Simulation summary

We ran ωB97X-D3(BJ) on the formation of CrO(NH2)(OH)Cl2 from CrO2Cl2 and NH3 via gas-phase addition and found that its entropy of activation at 298 K and 1 bar (singlet pathway, from separated reactants) is -148.5 J/(mol K) and its zero-point vibrational energy contribution to the enthalpy of activation from separated reactants along the singlet path is -1.6 kJ mol⁻¹.
We ran ωB97X-D3(BJ) on the formation of MoO(CH3O)(OH)I2 from MoO2I2 and CH3OH via gas-phase addition and found that its entropy of activation at 298 K and 1 bar (singlet pathway, from separated reactants) is -164.3 J/(mol K) and its zero-point vibrational energy contribution to the enthalpy of activation from separated reactants along the singlet path is -5.9 kJ mol⁻¹.
We ran ωB97X-D3(BJ) on the gas-phase silylation GaF3 + SiH2Cl2 → Ga(SiHCl2)F2 + HF and found that its entropy of activation at 298 K and 1 bar (singlet pathway, from separated reactants) is -147.6 J/(mol K) and its zero-point vibrational energy contribution to the enthalpy of activation from separated reactants along the singlet path is -5.1 kJ mol⁻¹.
We ran ωB97X-D3(BJ) on the gas-phase reaction Al(CH3)3 + Si(NH2)4 → Al(NHSi(NH2)3)(CH3)2 + CH4 (second reactant: a molecular model of an amino group; surface modeled: silicon nitride) and found that its entropy of activation at 298 K and 1 bar (singlet pathway, from separated reactants) is -168.3 J/(mol K) and its zero-point vibrational energy contribution to the enthalpy of activation from separated reactants along the singlet path is -2.5 kJ mol⁻¹.
We ran ωB97X-D3(BJ) (ωB97X-V for some structures) on the vapor-phase conversion of Ru(C6H6) into RuH(C6H6)(CH3O) via CH3OH oxidative addition and found that its entropy of activation at 298 K and 1 bar (singlet pathway, from separated reactants) is -170.6 J/(mol K) and its zero-point vibrational energy contribution to the enthalpy of activation from separated reactants along the singlet path is -6.3 kJ mol⁻¹.
When the protolytic elimination of H2 from SiHCl3 + HI to form SiCl3I in the gas phase is calculated with ωB97X-D3(BJ), the entropy of activation at 298 K and 1 bar (singlet pathway, from separated reactants) is -137.7 J/(mol K) and the zero-point vibrational energy contribution to the enthalpy of activation from separated reactants along the singlet path is 0.4 kJ mol⁻¹.
We ran ωB97X-D3(BJ) on the protolytic elimination of HBr from MoO2Br2 + H2O2 to form MoO2(OOH)Br in the gas phase and found that its entropy of activation at 298 K and 1 bar (singlet pathway, from separated reactants) is -172.8 J/(mol K) and its zero-point vibrational energy contribution to the enthalpy of activation from separated reactants along the singlet path is -7.5 kJ mol⁻¹.
We ran ωB97X-D3(BJ) on the gas-phase reaction Hf(CH3)2Cp2 + SiH3OH → Hf(OSiH3)(CH3)Cp2 + CH4 (second reactant: a molecular model of a lone silanol, in its smallest model; surface modeled: silica) and found that its entropy of activation at 298 K and 1 bar (singlet pathway, from separated reactants) is -197.5 J/(mol K) and its zero-point vibrational energy contribution to the enthalpy of activation from separated reactants along the singlet path is 5.1 kJ mol⁻¹.